DFT results

compound	space group	method	remark	enthalpy of mixing ΔH$_{mix}$ from the P63/mmc end members BaZnGe and BaMgGe [meV/atom]
Ba$_2$MgZnGe$_2$	C2/m, no. 12	rev-vdW-DF2	doubtful: it includes the strain energy of another functional's geometry	12.32